DFT results

β-Al2TiO5 (space group Cmcm), -2% uniaxial strain along [001] | HISS | computed bandgap energy 5.51 eV
In4GeS3 (space group I4/mmm) | HSE12 | computed bandgap energy 0.00 eV
TiV3C2N2 (space group I4/mmm, tetragonal) | PBEsol | computed bandgap energy 0.00 eV
InAl3PAs3 (space group Pmm2, orthorhombic), -3% uniaxial strain parallel to [010] | HSE06 | computed bandgap energy 1.68 eV
InGa2AlAs4 (space group Pmm2), +0.8% biaxial strain in the (100) plane | M08-HX | computed bandgap energy 3.64 eV
PtSSe (space group C2/m, monoclinic), +2.4% (100) biaxial strain, out-of-plane dimension fixed | r2SCAN+D3(BJ) | computed bandgap energy 0.78 eV
Ba10CaLa (space group I4/mmm, tetragonal) | PBEsol | computed bandgap energy 0.00 eV
SnS2 (space group R-3m, rhombohedral) | HSE06+D3(BJ) | computed bandgap energy 2.16 eV; vs measured: SnS2 (P-3m1): band gap = 2.31 eV
WSnO4 (space group Pnna, orthorhombic) | HSE06 (remark: doubtful: two programs disagree under PBEsol) | computed bandgap energy 2.38 eV; vs measured: band gap = 1.7 eV (α, orthorhombic)
Ti10CdIn (space group C2/m, monoclinic), [100] axis strained by -3%, remaining dimensions unchanged | r2SCAN+rVV10 | computed bandgap energy 0.00 eV
Rh7Ga (space group Fm-3m, cubic), in the unit cell of Co7Ga | r2SCAN | computed bandgap energy 0.00 eV
Cd2Zn2SeTe3 (space group Cm, monoclinic), in the unit cell of Mg2Zn2SeTe3 | HSE06 | computed bandgap energy 1.56 eV
InBiO4 (space group Cmmm, orthorhombic), (001) plane strained biaxially by -1.5% | r2SCAN+D3(BJ) | computed bandgap energy 0.00 eV
VNb3CN3 (space group P3m1, trigonal) | PBEsol+DMFT | computed bandgap energy 0.00 eV
Y2AuZn (space group Pm, monoclinic) | r2SCAN | computed bandgap energy 0.00 eV
MgCdZn2S4 (space group R3m), -2.4% uniaxial strain along [11-20] | B1WC | computed bandgap energy 2.59 eV